Calculated properties

crystal & system & functional & remark & peak cross-section of the O K-edge absorption (the only peak) [Mb] \\
\hline
InGaZnO$_4$ in a low-density amorphous state at 4.75 g/cm³ & mean spectrum of 8 random O atoms, sample 7, generated by quenching, no defect introduced, smeared by 1 eV, energy axis anchored to the peak position measured for ZnO & r²SCAN with a full core hole & not checked against measurements; a learned potential made the glass & 1.00 \\